Calculated properties

TiMoRu$_2$ (P4/mmm) was studied in AM05, where its density of electronic states g(E) within roughly 0.2 eV on either side of the Fermi level equals 0.744 states/eV per atom and its mean magnitude of the group velocity on the Fermi surface equals 4.404 10⁵ m/s.
orthorhombic SiSe$_2$ (biaxial ε$_∥$ = +1.5%, (100) plane) was studied in r2SCAN+D3(BJ), where its hole conductivity effective mass (directional harmonic mean) equals 1.304 m0, its strain energy per atom equals 2.204 meV/atom and its average of the two in-plane principal stresses (tension taken as positive) equals 0.862 GPa.
Within GFN1-xTB (tight binding), SiGe (R$\bar{3}$m) (uniaxially strained by +1% along [11$\bar{2}$0]) is found to have a strain energy per atom of 0.712 meV/atom and a uniaxial tensile stress (negative in compression) of 1.002 GPa.
ZnSiN2 (R3m) was studied in DFT-PBEsol, where its electron effective mass equals 0.22 m0.